{"compound": "Sc₄Au₆CuPd", "space_group": "I4mm", "method": "vdW-DF3-opt2", "ΔHf [eV atom⁻¹]": -0.81}
{"compound": "CoPdP", "space_group": "P4/nmm", "method": "r²SCAN+rVV10", "ΔHf [eV atom⁻¹]": -0.58}
{"compound": "BaNbSbO₆", "space_group": "Cm", "method": "DFT (PBEsol)", "ΔHf [eV atom⁻¹]": -2.33}
{"compound": "SrLaPS", "space_group": "R3m", "method": "HSE06 hybrid DFT", "ΔHf [eV atom⁻¹]": -2.00}